* Zr5Ge2Sb (Fmmm), neutral Zr interstitial, 32-atom cell: LDA density of states within about 0.4 eV of the Fermi energy 0.767 states/eV per atom
* PdNiGe (P4/nmm), Sn-on-Ge substitution (Sn_Ge), 1 in 8: PBEsol density of states within about 0.4 eV of the Fermi energy 0.239 states/eV per atom
* TiMo₃Se₃Te₅ (P1), Sb-on-Se substitution (Sb_Se) (next to 1 Mo and 2 Ti), 1 in 6: rVV10 (remark: doubtful: it relaxed to a cell whose proportions differ from the given one's by over 8%) density of states within about 0.4 eV of the Fermi energy 0.556 states/eV per atom
* L12 Ni₃Sn (Pm3̄m), Ir-on-Ni substitution (Ir_Ni), 16.7% Ir: AM05 density of states within about 0.4 eV of the Fermi energy 1.030 states/eV per atom
* Ba₂Rh₅Ge₄ (Fmmm), neutral Ge-site vacancy (V_Ge), 33-atom cell: HSE06 density of states within about 0.4 eV of the Fermi energy 0.295 states/eV per atom
* Ba6RhPd2Au (R3), Pt substituting for Rh, 1 in 4: LDA density of states within about 0.4 eV of the Fermi energy 0.619 states/eV per atom
* Zr6RhAs2 (P31m), neutral Zr vacancy (13-fold site), 27-atom cell: mBEEF density of states within about 0.4 eV of the Fermi energy 0.847 states/eV per atom
* GeSi7C7Sn (P3m1), Ga substituting for Si (site 4 of 7), 1 in 21: r²SCAN density of states within about 0.4 eV of the Fermi energy 0.064 states/eV per atom
* BaCaPtAl (R3m): PBEsol density of states within about 0.4 eV of the Fermi energy 0.897 states/eV per atom
* Lu₄Ru₇Ge₆ (Im3̄m): HISS density of states within about 0.4 eV of the Fermi energy 0.478 states/eV per atom
* Hf₁₂CoPt₃ (Fm3̄): PBEsol density of states within about 0.4 eV of the Fermi energy 1.093 states/eV per atom, ΔH_mix relative to Hf₃Pt (Pm3̄n) and Hf₃Co (Pm3̄n) 1.522 meV per atom
* SrLa₃Au₄ (P4/mmm), neutral La-site vacancy (V_La) (site 3 of 3), 32-atom cell: MS0 density of states within about 0.4 eV of the Fermi energy 0.737 states/eV per atom
* K2TiNbO6 (P4mm), Mn substituting for Ti, 1 in 4: vdW-DF-cx density of states within about 0.4 eV of the Fermi energy 0.226 states/eV per atom, spin polarization near EF 16.12 %, total magnetization of the cell 1.136 Bohr magnetons, maximum local spin moment 0.523 Bohr magnetons
* Ni₃O₄ (I4₁/amd), N-on-O substitution (N_O), 1 in 16: r²SCAN (remark: doubtful: the cells may be in different spin or electronic states, so their differences needn't come from the stated change) density of states within about 0.4 eV of the Fermi energy 0.276 states/eV per atom, spin polarization near EF 37.59 %, total magnetization of the cell 14.94 Bohr magnetons, maximum local spin moment 1.655 Bohr magnetons
* AlB2-type magnesium diboride (P6/mmm): PBEsol density of states within about 0.4 eV of the Fermi energy 0.218 states/eV per atom
* YbFe4Ge2 (P42/mnm): r²SCAN (remark: 4f moments left out) density of states within about 0.4 eV of the Fermi energy 0.708 states/eV per atom, spin polarization near EF -22.92 %, maximum local spin moment 2.315 Bohr magnetons
* Hf2InN (P63/mmc), neutral Hf-on-In antisite, 32-atom cell: r²SCAN density of states within about 0.4 eV of the Fermi energy 0.402 states/eV per atom
* TiNb7 (I4/mmm), Ta substituting for Nb (site 2 of 3), 1 in 28: r²SCAN density of states within about 0.4 eV of the Fermi energy 1.461 states/eV per atom
* Sc2AsSe (P4/mmm): BEEF-vdW density of states within about 0.4 eV of the Fermi energy 0.431 states/eV per atom
* TiIrGe (P-62c), Hf substituting for Ti, 1 in 12: r²SCAN+SOC density of states within about 0.4 eV of the Fermi energy 0.365 states/eV per atom
* Ba₄ScBi₃O₁₂ (Im3̄m), neutral Ba-site vacancy (V_Ba), 40-atom cell: HSE06 (remark: doubtful: the cell's symmetry or starting geometry may have kept it from a lower structure) density of states within about 0.4 eV of the Fermi energy 0.103 states/eV per atom
* Bi4Se2S (R-3m), neutral Bi-on-Se antisite, 28-atom cell: rVV10 density of states within about 0.4 eV of the Fermi energy 0.286 states/eV per atom
* MgAu5Ag2 (C2/m), Cd substituting for Mg, 1 in 4: OFR2 density of states within about 0.4 eV of the Fermi energy 0.285 states/eV per atom
* TiPd₅Si (P4/mmm), neutral Ti antisite on the Pd site (Ti_Pd) (12-fold site), 28-atom cell: HISS density of states within about 0.4 eV of the Fermi energy 0.282 states/eV per atom